DFT results

Q: What does r2SCAN molecular dynamics give for the recoil ejection of Hf from the surface of hydroxylated m-HfO2 (-111) with 2.3/nm² terminal OH and 2.3/nm² bridging OH, subsequently modified by replacing OH with Cl (3.1/nm²) (kick along the outward normal to the Hf atom, which has 5 Hf-O and 2 Hf-Cl bonds to the surface and lies 1.83 Å below the highest atom, 1.31 nm² cell at 0 K, one trajectory after a recoil of 20.13 eV, the departing fragment being the kicked atoms with any ligands that hung on them, less any that have broken away)?
A: The normal kinetic energy of the departing fragment at 167.8 fs is 0.40 eV, the normal kinetic energy of the departing fragment at 215.8 fs is 1.82 eV, the normal kinetic energy of the departing fragment at 253.3 fs is 1.59 eV and the normal kinetic energy of the departing fragment at 292.3 fs is 1.35 eV.

Q: What does r2SCAN molecular dynamics give for the recoil ejection of ZnCl from the surface of OH-terminated a-InGaZnO4, reconstructed, then dosed with HCl at 3.4 nm⁻² (kick along the outward normal to the group ZnCl as a whole, which has 2 Zn-O bonds to the surface and whose Zn lies 1.08 Å below the highest atom, 1.16 nm² cell at 0 K, one trajectory after a recoil of 5.227 eV, the departing fragment being the kicked atoms with any ligands that hung on them, less any that have broken away) (remark: may be off, as the trajectory didn't conserve energy well; a learned potential made the glass)?
A: The normal kinetic energy of the departing fragment at 16.3 fs is 4.64 eV, the normal kinetic energy of the departing fragment at 34.3 fs is 3.42 eV, the normal kinetic energy of the departing fragment at 56.8 fs is 2.03 eV, the normal kinetic energy of the departing fragment at 85.3 fs is 1.34 eV, the normal kinetic energy of the departing fragment at 121.3 fs is 0.69 eV and the normal kinetic energy of the departing fragment at 167.8 fs is 0.41 eV.

Task: estimate the r2SCAN molecular dynamics result for the recoil ejection of Si(CH3) from the surface of α-cristobalite SiO2(101) with 4.9 Si-CH3 per nm² (kick along the outward normal to the group Si(CH3) as a whole, which has 3 Si-O bonds to the surface and whose Si lies 2.42 Å below the highest atom, 1.63 nm² cell at 0 K, one trajectory after a recoil of 27.35 eV, the departing fragment being the kicked atoms with any ligands that hung on them, less any that have broken away).
Answer: normal kinetic energy of the departing fragment at 259.41 fs 0.23 eV and normal kinetic energy of the departing fragment at 302.91 fs 0.20 eV

Task: estimate the r2SCAN molecular dynamics result for the recoil ejection of AlH from the surface of initially adsorbate-free Al(111) slab with H added at an areal density of 14.5 nm⁻² (kick along the outward normal to the group AlH as a whole, which has 3 Al-H bonds to the surface and whose Al lies 1.58 Å below the highest atom, 0.83 nm² cell at 0 K, one trajectory after a recoil of 4.146 eV, the departing fragment being the kicked atoms with any ligands that hung on them, less any that have broken away).
Answer: normal kinetic energy of the departing fragment at 116.72 fs 0.67 eV and normal kinetic energy of the departing fragment at 141.55 fs 0.44 eV

Task: estimate the r2SCAN molecular dynamics result for the recoil ejection of MgF from the surface of initially clean MgO(100) in which O is replaced by 2 F, 8.5 per square nanometre (kick along the outward normal to the group MgF as a whole with ligands that it shared with its neighbours, which has 3 Mg-F, 1 Mg-O and 1 F-Mg bonds to the surface and whose Mg is outermost, 1.41 nm² cell at 0 K, one trajectory after a recoil of 9.7 eV, the departing fragment being the kicked atoms with any ligands that hung on them, less any that have broken away).
Answer: normal kinetic energy of the departing fragment at 8.3 fs 8.48 eV, normal kinetic energy of the departing fragment at 17.18 fs 6.66 eV, normal kinetic energy of the departing fragment at 26.19 fs 5.03 eV, normal kinetic energy of the departing fragment at 37.92 fs 3.39 eV, normal kinetic energy of the departing fragment at 53.57 fs 1.79 eV and normal kinetic energy of the departing fragment at 74.62 fs 1.12 eV

Task: estimate the r2SCAN molecular dynamics result for the recoil ejection of CuH from the surface of initially adsorbate-free Cu(111) slab with H added at an areal density of 9.1 nm⁻² (kick along the outward normal to the group CuH as a whole with ligands that it shared with its neighbours, which has 9 Cu-Cu, 1 Cu-H and 2 H-Cu bonds to the surface and whose Cu lies 0.93 Å below the highest atom, 0.66 nm² cell at 0 K, one trajectory after a recoil of 5.359 eV, the departing fragment being the kicked atoms with any ligands that hung on them, less any that have broken away).
Answer: normal kinetic energy of the departing fragment at 136.15 fs 0.41 eV and normal kinetic energy of the departing fragment at 188.49 fs 0.22 eV

Q: What does r2SCAN molecular dynamics give for the recoil ejection of GeO from the surface of initially bare Ge(100), with buckled dimers (p(2×2)), then modified (added O: 18.8 per nm²) (kick along the outward normal to the group GeO as a whole with ligands that it shared with its neighbours, which has 3 Ge-O and 1 O-Ge bonds to the surface and whose Ge lies 1.11 Å below the highest atom, 1.28 nm² cell at 0 K, one trajectory after a recoil of 18.21 eV, the departing fragment being the kicked atoms with any ligands that hung on them, less any that have broken away)?
A: The normal kinetic energy of the departing fragment at 100.11 fs is 1.32 eV, the normal kinetic energy of the departing fragment at 134.23 fs is 0.67 eV and the normal kinetic energy of the departing fragment at 181.9 fs is 0.32 eV.